DFT results

Compound & Symmetry & Case & Theory & E_vac − E_CBM [eV] & expt. \\
\hline
GeTe & - & 2D sheet & BLYP & 3.0 & - \\
Zn6SSe5 & Cm & (010) facet, 18.1 Å thick & HSE06@PBE & 3.9 & - \\
AlSb & - & (110) facet, 11.0 Å thick & DFT (LDA) & 4.5 & electron affinity = 3.65 eV (single crystal, (110) face, photoelectric threshold minus gap) \\
InScAl2O6 & P21/c & (010) facet, 5.1 Å thick & DFT-PBEsol & 4.2 & - \\
GaAlN2 & R-3m & (11-20) facet, 7.3 Å thick & rSCAN & 4.7 & - \\
CaSiGe & R3m & (11-20) facet, 9.7 Å thick & DFT (LDA) & 3.4 & - \\
HfZrO4 & Pmmn & (100) surface, 3.6 Å film & PBE0@PBE & 1.4 & - \\
zinc-blende BSb & - & (110) facet, 3.7 Å thick & vdW-DF-cx & 4.2 & - \\